Calculated properties

[r²SCAN+U shifted to the HSE06 gap] CoRhF6 (space group P-1): principal refractive index at 589 nm (44° from a) = 1.18, refractive index n at 44° from [010] (λ = 589 nm) = 1.81, index of refraction at 589 nm for light polarized 42° from the c-axis = 2.17
[r²SCAN+rVV10 shifted to the HSE06 gap] PbSbSe2F (space group P4/nmm): 589 nm refractive index = 2.59
[r²SCAN shifted to the HSE06 gap] Ag₂Ca₂F₇ (space group C2/m): 589 nm refractive index = 0.97
[r²SCAN+rVV10 shifted to the HSE06 gap] As₂C₄F₁₆N₂S₆ (space group P1̄): 589 nm refractive index = 1.31
[r²SCAN+U shifted to the HSE06 gap] SrMoSiO5 (space group C2/c): 589 nm refractive index = 1.53
[r²SCAN shifted to the HSE06 gap] Ce₃Na₄PmS₈ (space group R3̄m): index of refraction at 589 nm for light polarized perpendicular to the c-axis = 2.18, refractive index for 589 nm light polarised parallel to the c-axis = 2.05
[r²SCAN+rVV10 shifted to the HSE06 gap] K2Tl2S3 (space group C2/m): 589 nm refractive index = 2.28
[r²SCAN+rVV10 shifted to the HSE06 gap] C₃₀H₄₀N₂O₂S₄ (space group P1̄): 589 nm refractive index = 1.22
[r²SCAN+rVV10 shifted to the HSE06 gap] Au2Sb3Xe2F19 (space group P-1): 589 nm refractive index = 1.14
[r²SCAN+rVV10 shifted to the HSE06 gap] C₂₈H₃₀N₄O₂S₂ (space group P1̄): 589 nm refractive index = 1.41
[r²SCAN shifted to the HSE06 gap] BiCeNa₂S₄ (space group P2/m): refractive index along c* at a wavelength of 589 nm = 2.27, RI at 589 nm (along a) = 2.42, b-axis refractive index at 589 nm = 2.45
[r²SCAN+rVV10 shifted to the HSE06 gap] C38H36 (space group P-1): 589 nm refractive index = 1.25
[r²SCAN+rVV10 shifted to the HSE06 gap] K2TiSb2S6 (space group C2/m): 589 nm refractive index = 1.86
[r²SCAN+rVV10 shifted to the HSE06 gap] C₁₁H₈N₄ (space group P2₁/m): principal refractive index at 589 nm (26° from a) = 1.59, index of refraction at 589 nm for light polarized 35° from the c-axis = 1.93, b-axis refractive index at 589 nm = 4.69
[r²SCAN+rVV10 shifted to the HSE06 gap] C₂₆H₈F₂N₄S₄ (space group P1̄): 589 nm refractive index = 1.53
[r²SCAN shifted to the HSE06 gap] F₆RbTe (space group R3̄m): index of refraction at 589 nm for light polarized perpendicular to the c-axis = 1.37, refractive index for 589 nm light polarised parallel to the c-axis = 1.26
[r²SCAN+rVV10 shifted to the HSE06 gap] RaTe₂ (space group C2/c): 589 nm refractive index = 2.20
[r²SCAN+rVV10 shifted to the HSE06 gap] AgCs₂I₅ (space group Fmmm): 589 nm refractive index = 2.36
[r²SCAN+rVV10 shifted to the HSE06 gap] Ag2NCl3 (space group C2/m): 589 nm refractive index = 0.80
[r²SCAN+rVV10 shifted to the HSE06 gap] Cl₆CuKOs (space group C2): 589 nm refractive index = 1.15
[r²SCAN shifted to the HSE06 gap] Fe₂H₉Rb₃ (space group P6₃/mmc): index of refraction at 589 nm for light polarized perpendicular to the c-axis = 1.66, refractive index for 589 nm light polarised parallel to the c-axis = 2.17
[r²SCAN shifted to the HSE06 gap] BaBi(PO4)2 (space group P-3): index of refraction at 589 nm for light polarized perpendicular to the c-axis = 2.73, refractive index for 589 nm light polarised parallel to the c-axis = 3.30
[r²SCAN shifted to the HSE06 gap] AgCuNp₂O₈ (space group P1̄): 589 nm refractive index = 2.09